formula	space group	theory	calculated lowest direct bandgap [eV]
Rb2YScS4	P-3m1	evGW@r2SCAN	5.216